PBE0-D3(BJ)/SMD//B3LYP-D4 with no outer waters and a literature proton hydration energy run on uptake of one H2O molecule by [B(H3SiO4)(OH)2](aq) yielding [B(H3SiO4)(OH)3]⁻(aq) plus H⁺(aq), ligand, in any protonation state: silicate (remark: the same calculation in ωB97M-V/SMD missed its lab check; the method's mean absolute error on like measurements is 4.1 log units) finished: negative base-10 logarithm of the acid dissociation constant at 25 °C = 11.6
HSE06-D3(BJ)//r2SCAN+rVV10 run on stepped silicon (001)-(2×1) surface, rebonded SB edge structure, all other surface sites capped by H, reaction SiH2Cl2(g) → SiH2Cl* + Cl* (dissociative adsorption) at two neighbouring rebonded atoms at a step's foot (bare Si and bare Si), surface cell area 4.73 nm² (remark: not checked against measurements) finished: adsorption energy of the reactant before it reacts (negative values mean binding) = -0.52 eV, energy of reaction, from isolated reactants to product = -2.75 eV